Ni2CuSn [I4/mmm]; PET-MAD-S 1.6 (machine-learned potential); frequency of the lowest Γ-point optical mode (negative values denote imaginary frequencies): 139.7 cm-1
In₃GaTe₂Se₂ [No. 160], +1.5% shear strain between [1-100] and [11-20]; PET-MAD-S 1.6+D3(BJ) (machine-learned potential); frequency of the lowest Γ-point optical mode (negative values denote imaginary frequencies): 18.80 cm-1